First-principles data

Task: estimate the rev-vdW-DF2 result for the SiHN(C(CH<sub>3</sub>)(NCH<sub>3</sub>))(CH<sub>3</sub>) surface species on ruthenium (10-15) (remark: some starts fell apart, so it may be short-lived).
Answer: shortest bond from adsorbate N to surface Ru 2.08 Å, shortest bond from adsorbate C to surface Ru 2.13 Å, shortest bond from adsorbate Si to surface Ru 2.39 Å, shortest bond from adsorbate H to surface Ru 1.72 Å, longest C-N bond length within the adsorbate 1.48 Å and C-C bond length within the adsorbate 1.51 Å